First-principles data

compound, space group, theory, ΔE relative to Immm [meV atom⁻¹]
LiC, #216, PET-OMat-S (machine-learned potential), 2394